Calculated properties

Calculations on the oxygen self-interstitial (O_i) in monoclinic hafnia (net spin 0 μB at charge 0 and 1 μB at charge -1) with HISS (remark: a lower electronic state was found; one charge is never the lowest (negative U); such values missed their lab check) yield a relaxation energy in charge state 0, from the equilibrium geometry of charge state -1 of 3.46 eV.
Calculations on silicon-site copper (Cu_Si) in alpha-quartz silicon dioxide (P3221) (net spin 3 μB at charge 0 and 2 μB at charge -1) with DD-r2SCAN (remark: such values missed their lab check) yield a relaxation energy in charge state 0, from the equilibrium geometry of charge state -1 of 1.43 eV, a Huang–Rhys factor in charge state 0, starting from the geometry of charge state -1 of 37, a ħΩ (charge 0, 0/-1 configuration coordinate) of 32 meV, a relaxation energy in charge state -1, from the equilibrium geometry of charge state 0 of 1.78 eV, a Huang–Rhys factor in charge state -1, starting from the geometry of charge state 0 of 38 and a ħΩ (charge -1, 0/-1 configuration coordinate) of 41 meV.